At the DFT-PBE level, γ-TiCu (space group P4/nmm) (at 4 GPa) (remark: without LO-TO splitting) shows a highest zone-center phonon frequency of 312 cm-1.
At the optB86b-vdW level, Pb2CdSn3Te6 (space group P4/mmm) (remark: without LO-TO splitting) shows a highest zone-center phonon frequency of 126 cm-1.
At the MACE-MPA-0 (machine-learned potential) level, CaHfO2 (space group R3m) (remark: without LO-TO splitting) shows a highest zone-center phonon frequency of 464 cm-1.
According to PET-OMat-S (machine-learned potential), TiCrC2 (space group R-3m) (-3.6% uniaxial strain along [0001], other dimensions held) (remark: without LO-TO splitting) has a highest zone-center phonon frequency of 720 cm-1.